First-principles data

compound, space group, method, result
LuTiO3 perovskite, -, Boltzmann equation in r2SCAN+U, "coherence fraction κC/κL at room temperature (r2SCAN+U, BTE) 11.00 %; average phonon linewidth-to-frequency ratio at room temperature from the Boltzmann transport equation with r2SCAN+U 2.50 %"
TiNb3O6, No. 148, Boltzmann equation in r2SCAN+U, "coherence fraction κC/κL at room temperature (r2SCAN+U, BTE) 2.53 %; κ_lat anisotropy ratio (max/min) at room temperature from BTE calculations using r2SCAN with a Hubbard U correction 1.18; lowest directional κL at room temperature (r2SCAN+U, phonon BTE) 11.60 W/(m·K); average phonon linewidth-to-frequency ratio at room temperature from the Boltzmann transport equation with r2SCAN+U 1.11 %; orientation-averaged phonon thermal conductivity at room temperature from r²SCAN+U Boltzmann transport calculations 12.29 W/(m·K)"